DFT results

Calculations on an added Cl atom (unbonded; 0.7 Å into the amorphous SiO2 from the interface) at a regular Si-Si bond with added Cl (charge -1; 1.1 Å into the Si from the interface) in a stack of (001)Si/SiO₂ structure (model no. 2) with hybrid DFT (HSE06) (remark: one small model of the interface; the passivant doesn't stay bonded at the defect) yield an intrinsic-atomic-orbital (IAO) charge of Cl (ground state) of -0.54 e. Calculations on a free-standing (100) film of 7 cation layers cut from antipolar orthorhombic (Pbca) ZrO2 (indexed on a 10.1 × 5.3 × 5.1 Å cell, bare) with r2SCAN+rVV10 (remark: not checked against measurements) yield a surface stress along the cell's 5.08 Å edge (positive if tensile) of 0.69 N/m, a surface stress perpendicular to the cell's 5.08 Å edge (positive if tensile) of 3.72 N/m and a magnitude of the shear surface stress along the cell's 5.08 Å edge of 3.23 N/m.